Calculations on ZnEt2 adsorbed on bare β-Si3N4(10-10) (coverage 0.76 per nm², reacted: split into ZnC2H5 (on N) and C2H5 (on Si), 1 Zn-C bond opened) with rev-vdW-DF2//r2SCAN+rVV10 (remark: not checked against measurements; other products may be lower) yield an adsorption energy of the reacted state relative to the gas-phase molecule (negative if exothermic) of -4.75 eV.
With r2SCAN with HSE06 band edges + a polaron self-interaction correction, we obtain for bismuth incorporated on the carbon sublattice in orthorhombic silicon carbodiimide nitride (space group Aea2) (remark: such peaks were too low in GaN; this method missed its lab check on levels) a free-to-bound emission peak (radiative electron capture, initial q = 0) of 2.62 eV.
With rev-vdW-DF2, we obtain for the reaction HiPr-amd* → iPr-amd* + H* on Al/Cu-terminated η2-CuAl(001) (axes b < c < a) (HiPr-amd: N,N'-diisopropylacetamidine, iPr-amd: N,N'-diisopropylacetamidinate) (remark: not checked against measurements) a reaction energy at infinite separation of the adsorbed species of -0.42 eV.
With spin-polarized r2SCAN+rVV10 on geometries relaxed without spin, we obtain for a ferroelectric Pca2_1 Hf0.5Zr0.5O2(001) film sandwiched between Ti-terminated TiN(111) electrodes under short-circuit conditions (8 cation planes thick, ordered alloy, rock-salt TiN strained to fit the film, abrupt single-domain model, polarization counted from cubic fluorite, with Ta in place of the metal of the electrode's first plane at its top interface, at the bottom electrode) (remark: the same calculation in r2SCAN+rVV10 missed its lab check; includes any change in the interface's bonding) a ferroelectric modulation of the electron barrier height (polarisation away from minus towards the electrode) of 0.53 eV.